Calculated properties

Task: estimate the r²SCAN+rVV10 result for the reaction [C8H17O3P]* + HfCl4 → Cl* + [C8H17O3P]HfCl3* at a full inhibitor layer of octylphosphonic acid (bound by OctPO3H2 + OH* → PC8H17O3* + H* + H2O; 5.0 per nm²) on a-HfO<sub>2</sub> slab with 6.7 surface OH per nm² (1.19 nm² cell) (remark: one patch of a glass that a learned potential made; the reference layer relaxed to a lower form).
Answer: TS Hf···O distance, shorter reacting contact 2.11 Å, longer reacting Hf–O bond distance at the saddle point 3.16 Å, TS Cl···Hf distance, shorter reacting contact 2.47 Å and longer reacting Cl–Hf bond distance at the saddle point 3.22 Å